Simulation summary

Calculations on an Au interstitial defect in beta-Si₃N₄ (defect charge +1, conc. 1E20 cm-3, w/o free-carrier scattering, directional avg.) with HSE06 (partly with r2SCAN force constants) + T-matrix and Boltzmann transport (remark: the same calculation in r2SCAN missed its lab check on dopants that give free carriers; the defect's scattering is probably a little low; this method makes the pure crystal's conductivity far too high) yield an additional thermal resistivity at room temperature of 3.6 m K/kW.